How well do first-principles methods describe Na5P3O10·6H2O (P-1)?

Formation energy: calculated: r2SCAN -1.734 eV/atom; r2SCAN+rVV10 -1.762 eV/atom | expt.: -6194.8 kJ/mol for Na5P3O10(H2O)6, or -1.7835 eV/atom (formation enthalpy, 298.15 K); -1485.7 kcal/mol for Na5P3O10(H2O)6, or -1.7896 eV/atom (formation enthalpy, 298 K)
Density: calculated: r2SCAN 2.12 g/cm³; r2SCAN+rVV10 2.16 g/cm³ | expt.: 2.1 g/cm³ (triclinic, single crystal); 2.12 g/cm³